Simulation summary

With r²SCAN (Freysoldt), we obtain for fourfold vacancy beside La in polar HfO2 at Δμ(O) = −4.5 eV a thermal ionization energy of the first trapped electron of 1.88 eV, an E_relax for the first trapped electron of 1.09 eV, an effective electron correlation energy U of 0.472 eV and a binding energy E_bind of 1.36 eV.